Calculated properties

Ir substituting for Nb in 2H-NbS2 [P63/mmc] (1 in 8) was studied in rev-vdW-DF2 (remark: doubtful: it includes the strain energy of another functional's geometry), where its substitution energy equals 1.82 eV.
Within PBEsol, substitutional Eu on the Ba site in KBa4Bi3O [Fmmm, no. 69] (1 in 16) is found to have a substitution energy of 0.14 eV.
Substitutional S on the Sb site in Na4Ag2PSb [Amm2, no. 38] (1 in 4) was studied in HSE06 (remark: doubtful: it includes the strain energy of another functional's geometry), where its substitution energy equals -0.13 eV.
Within r²SCAN, N substituting for S (4-fold site) in MgTa2S4 [Imm2] (1 in 20) is found to have a substitution energy of 0.85 eV.
Substitutional In on the Ge site (next to 6 Se) in Sn2Ge2SSe7 [P1, no. 1] (1 in 4) was studied in MACE-MPA-0+D3(BJ) (machine-learned potential), where its substitution energy equals -0.40 eV.
Substitutional Al on the Si site in CaZn2Si2 [I4/mmm, no. 139] (1 in 10) was studied in r²SCAN, where its substitution energy equals -0.01 eV.
Within MACE-MPA-0+D3(BJ) (machine-learned potential), substitutional As on the Te site (site 2 of 2) in WMoSe2Te2 [P-3m1, no. 164] (1 in 16) is found to have a substitution energy of 0.17 eV.
Within r²SCAN, Pt substituting for Fe in spinel MnFe2O4 [Fd-3m] (1 in 8) is found to have a substitution energy of 2.53 eV.
Substitutional Li on the Al site (site 4 of 4) in Mo3Al8 [C2/m, no. 12] (1 in 24) was studied in HSE06, where its substitution energy equals 1.43 eV.
Substitutional Zn on the Be site in BeAg2SnSe4 [I-42m, no. 121] (1 in 4) was studied in PET-OMAD-S (machine-learned potential), where its substitution energy equals 0.18 eV.
Substitutional Ga on the B site in In2AlBSb4 [Pmm2, no. 25] (1 in 4) was studied in r²SCAN, where its substitution energy equals -2.25 eV.
Substitutional Sc on the Y site in SrYCuS3 [Cmcm, no. 63] (1 in 6) was studied in vdW-DF3-opt1 (remark: doubtful: it includes the strain energy of another functional's geometry), where its substitution energy equals 0.51 eV.
Within HSE06, substitutional Pt on the Rh site in Sr5RhAg2 [P-1, no. 2] (1 in 4) is found to have a substitution energy of -1.35 eV.
Within PBEsol, Cl substituting for C in MgHf2C [R3m] (1 in 7) is found to have a substitution energy of 1.42 eV.
Within LDA, substitutional Te on the S site (site 1 of 3) in Zn2SSe [Pmm2, no. 25] (1 in 6) (remark: doubtful: it includes the strain energy of another functional's geometry) is found to have a substitution energy of 1.50 eV.
Substitutional N on the O site (site 1 of 2) in AuBiOSe [P21, no. 4] (1 in 8) was studied in r²SCAN (remark: doubtful: it includes the strain energy of another functional's geometry), where its substitution energy equals 3.69 eV.
P substituting for Se (next to 3 Cu and 1 Hf) in Cu2HfSe2Te [P-1] (1 in 8) was studied in r²SCAN, where its substitution energy equals 1.53 eV.
Substitutional In on the Ga site in chalcopyrite silver gallium telluride (1 in 8) was studied in r2SCAN+SOC (remark: doubtful: it includes the strain energy of another functional's geometry), where its substitution energy equals -0.10 eV.
Lu substituting for Y in YPt2Ni3 [P6/mmm] (1 in 6) was studied in HSE06 (remark: doubtful: it includes the strain energy of another functional's geometry), where its substitution energy equals 0.02 eV.
Substitutional Cr on the Ta site in theta-tantalum mononitride (1 in 18) was studied in PBEsol, where its substitution energy equals 1.94 eV.
Substitutional Bi on the Ge site in Y4SiGeS2 [I-4m2, no. 119] (1 in 4) was studied in WC (remark: doubtful: it includes the strain energy of another functional's geometry), where its substitution energy equals 0.47 eV.
Substitutional As on the S site (next to 3 Pt) in Sn2PtS2Se4 [P3m1, no. 156] (1 in 8) was studied in LDA (remark: doubtful: it includes the strain energy of another functional's geometry), where its substitution energy equals 0.48 eV.
Substitutional Sc on the Zr site in ZrPtGa [P-62c, no. 190] (1 in 12) was studied in r²SCAN, where its substitution energy equals -0.26 eV.
Within HSE06, substitutional Li on the Ti site (7-fold site) in Ti5Te4 [I4/m, no. 87] (1 in 15) is found to have a substitution energy of 0.10 eV.
Substitutional Hg on the Al site in MgZrRhAl [F-43m, no. 216] (1 in 8) was studied in r2SCAN+SOC, where its substitution energy equals 1.17 eV.
Within PBEsol, substitutional Ga on the Al site (site 1 of 3) in Y2Au3Al4Sn [C222, no. 21] (1 in 12) (remark: doubtful: it relaxed to a cell whose proportions differ from the given one's by over 8%) is found to have a substitution energy of 0.30 eV.
Within N12, Ru substituting for Ir in LaIrO4 [P21/c] (1 in 4) (remark: doubtful: it includes the strain energy of another functional's geometry) is found to have a substitution energy of -0.79 eV.
Within r2SCAN+rVV10, Hg substituting for Al in MgAg6Al [P4/mmm] (1 in 4) is found to have a substitution energy of 0.19 eV.
Within HSE06, substitutional Ce on the Sr site in tetragonal strontium titanium oxide [I4/mcm, no. 140] (1 in 8) (remark: doubtful: it includes the strain energy of another functional's geometry) is found to have a substitution energy of -1.44 eV.
Bi substituting for Sn in TiSn3S7Se [R3m] (1 in 6) was studied in HSE06 (remark: doubtful: it includes the strain energy of another functional's geometry), where its substitution energy equals 1.23 eV.
Within PET-MAD-S 1.6 (machine-learned potential), P substituting for Se (site 2 of 2) in Sc4BiAsSe2 [P2/m] (1 in 8) is found to have a substitution energy of -0.08 eV.
Substitutional Pd on the Cu site (next to 4 Al and 8 Cu) in Cu5Al4 [I4/mmm, no. 139] (1 in 15) was studied in AM05 (remark: doubtful: it includes the strain energy of another functional's geometry), where its substitution energy equals -1.28 eV.